We ran PBEsol on HSE06 geometries on a platinum atom occupying a silicon lattice site in 4H-silicon carbide (4H polytype, charge -1, spin 3/2, on the hexagonal site of Si, about C3v symmetry, nucleus: C with 4 Si at 1.87 to 1.89 Å, 4.77 Å from the atom with the most spin, mean of 9 alike) and found that its isotropic ¹³C hyperfine coupling a is 6.15 MHz, its axial ¹³C hyperfine coupling b (A∥ = a + 2b) is 1.12 MHz and its net spin on the atom (in its Voronoi cell) is 0.031 electrons.

When the magnesium–boron complex ($\mathrm{Mg_{C}}$–$\mathrm{B_{C}}$) in carbon (C) (#227) (charge +1, spin 1, about C3v symmetry, nucleus: C with 4 C at 1.53 to 1.54 Å, 2.35 Å from the atom with the most spin, mean of 6 alike) is calculated with HSE06 hybrid DFT, the isotropic ¹³C hyperfine coupling a is 11.5 MHz, the axial ¹³C hyperfine coupling b (A∥ = a + 2b) is 2.53 MHz, the net spin on the atom (in its Voronoi cell) is 0.036 electrons, the net s spin on the atom (in its PAW sphere) is 0.004 electrons and the net p spin on the atom (in its PAW sphere) is 0.024 electrons.